compound  system  method  remark  result
wurtzite BeO  germanium-for-beryllium substitution  DFT-r2SCAN  -  nearest-neighbour Ge–O distance, charge state +2 1.76 Å; off-center displacement of Ge (charge state +2) 0.04 Å; nearest-neighbour Ge–O distance, charge state +1 1.88 Å; off-center displacement of Ge (charge state +1) 0.02 Å; nearest-neighbour Ge–O distance, charge state 0 2.00 Å; off-center displacement of Ge (charge state 0) 0.07 Å
rearranged form of bare C54-TiSi2(001), after adsorbing 11.5 Cl per nm²  removal of one surface atom as TiCl3(g), 1.57 nm² cell  rev-vdW-DF2//r²SCAN+rVV10  not checked against measurements; a rebuilt layer, which a real surface needn't reach; an upper bound  removal energy of the most easily removed site found, with surface species providing any ligands 2.09 eV